DFT results

Ge₅Se₂₅Te₇₀ glass
functional: r2SCAN+rVV10
remark: a learned potential made the glass
mass per unit volume: 5.403 g/cm3
E: 18.4 GPa
CN_avg: 2.28
bond length averaged over all bonds: 2.701 angstrom
E_form: 0.0774 eV atom⁻¹